First-principles data

r2SCAN ΔSCF on r2SCAN+rVV10 geometries gives a Hf atom (bonded to 4 O, and to W of the surface) of intact adsorbed Hf(OMe)4 on bare W(110) (coverage 0.88 per nm²) (remark: not checked against measurements; less sure for a transition metal in a compound) a core-level Hf 4f7/2 binding-energy shift (relative to Hf bonded to 4 O in gaseous Hf(OMe)4, after adding the adsorbate-free surface's work function) of -1.58 eV, an initial-state part of the Hf 4f7/2 shift (relative to Hf bonded to 4 O in gaseous Hf(OMe)4, after adding the adsorbate-free surface's work function) of 1.48 eV and a final-state (screening) part of the Hf 4f7/2 shift (relative to Hf bonded to 4 O in gaseous Hf(OMe)4, after adding the adsorbate-free surface's work function) of -3.06 eV.
PBEsol ΔSCF on r2SCAN+rVV10 geometries gives a surface O atom (bonded to 2 Hf, and to C of the adsorbate; level with the adsorbate-free surface's top heavy atom) beside intact adsorbed CO2 on bare monoclinic HfO2(-111) (coverage 0.76 per nm²) (remark: its lab check passed, but had no case like this) an O 1s core ionization energy (relative to the vacuum level of the surface with no adsorbate, calibrated using one experimental peak) of 537.20 eV and an O 1s binding energy shift relative to the substrate peak of 1.55 eV.
PBE0-D3(BJ) gives the gas-phase reaction InMe2(NSi2H6) → InMe2 + NSi2H6 (NSi2H6: disilylamido) an In-L bond length in the reactant (L = leaving ligand, bound through N) of 2.094 Å, a Wiberg-Mayer bond order to the leaving group (total) of 0.74, a relaxed force constant of the bond that breaks of 207 N/m, a net Bader charge on the leaving group in the reactant of -0.64 e and an electronic bond dissociation energy without fragment relaxation of 379 kJ mol⁻¹.
RPBE//rev-vdW-DF2 gives the reaction SiClF2* → SiF2* + Cl* on Si-terminated TaSi2(10-12) an E_a from the adsorbed reactant of 0.45 eV.
DFT-HSE06 predicts that a carbon–phosphorus defect pair (C_O–P_Si) in low quartz (silica) (charge 0, spin 1/2, about C1 symmetry, nucleus: C with 1 P at 1.64 Å and 1 Si at 1.77 Å, part of the defect and with the most spin) has a principal ¹³C hyperfine coupling constant of smallest magnitude of -6.59 MHz, an intermediate-magnitude principal value of the ¹³C hyperfine tensor of -8.62 MHz, an A(¹³C) principal value (largest in magnitude) of 190 MHz and a core-polarization contribution to the ¹³C isotropic hyperfine coupling constant of -73.7 MHz.
B3LYP-D4/C-PCM gives the first intermediate in the aqueous cleavage of the Si-F bond of SiH2(SiH3)-F (a cluster model of silicon after a halogen's etch) by water (3 further explicit waters, in pure water, associative path; at this point: adduct) a Si–F_LG distance (LG: leaving group) of 1.695 Å, a Si–O bond distance (new bond) of 2.249 Å and an angle of the new bond relative to the bond to the leaving group of 175 deg.
PBEsol (partly with r2SCAN force constants) + T-matrix and Boltzmann transport gives phosphorus at the carbon position in 4H-silicon carbide [P63mc, No. 186] (4H, C(k) site, q = +1, defect concentration 1×10²⁰ cm⁻³, free-carrier scattering neglected) (remark: the same calculation in r2SCAN missed its lab check on dopants that give free carriers; the defect's scattering is probably a little low) a mean phonon-defect scattering rate at 2 THz (force-constant perturbation only) of 0.031 ns⁻¹, a mean phonon-defect scattering rate at 3 THz (force-constant perturbation only) of 0.18 ns⁻¹, a mean phonon-defect scattering rate at 4 THz (force-constant perturbation only) of 0.66 ns⁻¹, a mean phonon-defect scattering rate at 6 THz (force-constant perturbation only) of 6.3 ns⁻¹, a mean phonon-defect scattering rate at 8 THz (force-constant perturbation only) of 88 ns⁻¹ and a mean phonon-defect scattering rate at 12 THz (force-constant perturbation only) of 50 ns⁻¹.
DD-PBE0 gives interstitial Cl in a-InGaZnO4 at a reduced density of 5.53 g/cm³ (form at this site for q = -1: chloride ion, bonds: Cl–Zn 2.24 Å and Cl–Zn 2.36 Å, E_C − E_F = 0 eV, reference: ½Cl2) (remark: a learned potential made the glass; not checked against measurements; one site in one model) an E_f (q = -1) of -1.79 eV.